Simulation summary

Calculations on In1 P3 (R-3m, no. 166) with r²SCAN yield an In-5s N(EF) per eV per In atom of 0.032, an In-5p N(EF) per eV per In atom of 0.025 and a P-3p N(EF) per eV per P atom of 0.11.
With r²SCAN, we obtain for Co2 Cr1 W1 (P4/mmm, no. 123) a W-5d N(EF) per eV per W atom of 0.32, a Cr-3d N(EF) per eV per Cr atom of 0.56 and a Co-3d N(EF) per eV per Co atom of 0.51.
Calculations on ordered Cu3Sn0.5Ge0.5 (Pmm2, no. 25) with r²SCAN yield a Cu-3d N(EF) per eV per Cu atom of 0.091, a Sn-5s N(EF) per eV per Sn atom of 0.059, a Sn-5p N(EF) per eV per Sn atom of 0.43, a Ge-4s N(EF) per eV per Ge atom of 0.058 and a Ge-4p N(EF) per eV per Ge atom of 0.42.
Calculations on Co3 Ga1 (P6_3/mmc, no. 194) with r²SCAN yield a Co-3d N(EF) per eV per Co atom of 1.41, a Ga-4s N(EF) per eV per Ga atom of 0.045 and a Ga-4p N(EF) per eV per Ga atom of 0.24.
Calculations on Au2 Ba1 Y1 (P4/mmm, no. 123) with r²SCAN yield a Ba-5d N(EF) per eV per Ba atom of 1.15, an Y-4d N(EF) per eV per Y atom of 1.08 and an Au-5d N(EF) per eV per Au atom of 0.079.
With r²SCAN, we obtain for Ga1 Nb14 Rh1 (Cmmm, no. 65) a Nb-4d N(EF) per eV per Nb atom of 0.79, a Rh-4d N(EF) per eV per Rh atom of 0.52, a Ga-4s N(EF) per eV per Ga atom of 0.058 and a Ga-4p N(EF) per eV per Ga atom of 0.37.
With r²SCAN, we obtain for La2Ir2Al3 (C2/m) a La-5d N(EF) per eV per La atom of 0.64, a La-4f N(EF) per eV per La atom of 0.079, an Ir-5d N(EF) per eV per Ir atom of 0.30 and an Al-3p N(EF) per eV per Al atom of 0.33.
Calculations on Ni5 Sb1 Sc1 (P4/mmm, no. 123) with r²SCAN yield a Sc-3d N(EF) per eV per Sc atom of 0.063, a Ni-3d N(EF) per eV per Ni atom of 0.16, a Sb-5s N(EF) per eV per Sb atom of 0.014 and a Sb-5p N(EF) per eV per Sb atom of 0.24.
Calculations on In2 Mg6 Pd1 (P-62m, no. 189) with r²SCAN yield a Pd-4d N(EF) per eV per Pd atom of 0.099, an In-5s N(EF) per eV per In atom of 0.068 and an In-5p N(EF) per eV per In atom of 0.73.
With r²SCAN, we obtain for In3Ga9Sn2 (Immm) an In-5s N(EF) per eV per In atom of 0.12, an In-5p N(EF) per eV per In atom of 0.23, a Ga-4s N(EF) per eV per Ga atom of 0.091, a Ga-4p N(EF) per eV per Ga atom of 0.26, a Sn-5s N(EF) per eV per Sn atom of 0.082 and a Sn-5p N(EF) per eV per Sn atom of 0.31.
With r²SCAN, we obtain for Ba2PdAu3Sn4 (P-4m2) a Ba-5d N(EF) per eV per Ba atom of 0.52, a Pd-4d N(EF) per eV per Pd atom of 0.31, an Au-5d N(EF) per eV per Au atom of 0.11, a Sn-5s N(EF) per eV per Sn atom of 0.080 and a Sn-5p N(EF) per eV per Sn atom of 0.55.
Calculations on C1 Sb1 Sc3 (Cmcm, no. 63) with r²SCAN yield a Sc-3d N(EF) per eV per Sc atom of 0.91, a C-2p N(EF) per eV per C atom of 0.071, a Sb-5s N(EF) per eV per Sb atom of 0.008 and a Sb-5p N(EF) per eV per Sb atom of 0.19.
Calculations on Cr1 Sn1 V6 (Pm-3, no. 200) with r²SCAN yield a V-3d N(EF) per eV per V atom of 0.52, a Cr-3d N(EF) per eV per Cr atom of 0.28, a Sn-5s N(EF) per eV per Sn atom of 0.009 and a Sn-5p N(EF) per eV per Sn atom of 0.062.
Calculations on Fe8 Tb1 V4 (I4/mmm, no. 139) with r²SCAN yield a Tb-5d N(EF) per eV per Tb atom of 0.43, a V-3d N(EF) per eV per V atom of 0.71 and a Fe-3d N(EF) per eV per Fe atom of 0.30.
With r²SCAN, we obtain for Au1 Pd15 Sn4 (P4/mmm, no. 123) a Pd-4d N(EF) per eV per Pd atom of 0.63, an Au-5d N(EF) per eV per Au atom of 0.45, a Sn-5s N(EF) per eV per Sn atom of 0.11 and a Sn-5p N(EF) per eV per Sn atom of 0.26.
Calculations on Co1 Sc4 Zn3 (P4/mmm, no. 123) with r²SCAN yield a Sc-3d N(EF) per eV per Sc atom of 0.84, a Co-3d N(EF) per eV per Co atom of 0.17 and a Zn-3d N(EF) per eV per Zn atom of 0.018.
With r²SCAN, we obtain for Mg1 Ni8 Sn4 Sr1 (I422, no. 97) a Sr-4d N(EF) per eV per Sr atom of 0.30, a Ni-3d N(EF) per eV per Ni atom of 0.56, a Sn-5s N(EF) per eV per Sn atom of 0.050 and a Sn-5p N(EF) per eV per Sn atom of 0.37.
Calculations on Mg1 Ta1 Ti2 (P4/mmm, no. 123) with r²SCAN yield a Ti-3d N(EF) per eV per Ti atom of 1.18 and a Ta-5d N(EF) per eV per Ta atom of 0.81.
Calculations on C1 N1 P2 Ti4 (P-3m1, no. 164) with r²SCAN yield a Ti-3d N(EF) per eV per Ti atom of 0.73, a C-2p N(EF) per eV per C atom of 0.067, a P-3p N(EF) per eV per P atom of 0.14 and a N-2p N(EF) per eV per N atom of 0.050.
With r²SCAN, we obtain for Ni3 Pd1 Rh1 (P-1, no. 2) a Ni-3d N(EF) per eV per Ni atom of 1.18, a Rh-4d N(EF) per eV per Rh atom of 0.78 and a Pd-4d N(EF) per eV per Pd atom of 0.55.
Calculations on Y3Ni4Ge4 (Immm) with r²SCAN yield an Y-4d N(EF) per eV per Y atom of 0.66, a Ni-3d N(EF) per eV per Ni atom of 0.66, a Ge-4s N(EF) per eV per Ge atom of 0.022 and a Ge-4p N(EF) per eV per Ge atom of 0.40.
Calculations on Ga1 Ni6 Y12 (Im-3, no. 204) with r²SCAN yield an Y-4d N(EF) per eV per Y atom of 0.90, a Ni-3d N(EF) per eV per Ni atom of 0.42, a Ga-4s N(EF) per eV per Ga atom of 0.012 and a Ga-4p N(EF) per eV per Ga atom of 0.52.
Calculations on Ti4 Zn1 Zr1 (P4/mmm, no. 123) with r²SCAN yield a Zr-4d N(EF) per eV per Zr atom of 1.34, a Ti-3d N(EF) per eV per Ti atom of 1.03 and a Zn-3d N(EF) per eV per Zn atom of 0.017.
Calculations on Ba2 Pt1 Si1 (R3m, no. 160) with r2SCAN+rVV10 yield a Ba-5d N(EF) per eV per Ba atom of 0.67, a Pt-5d N(EF) per eV per Pt atom of 0.39 and a Si-3p N(EF) per eV per Si atom of 0.77.